Simulation summary

- Nb8Mo (I4/mmm): DFT (PBEsol) bulk modulus B 190 GPa
- LaCo (R-3m), Au substituting for Co, 1 in 14: HSE06 hybrid DFT density of electronic states g(E) within roughly 0.4 eV on either side of the Fermi level 0.740 states/eV per atom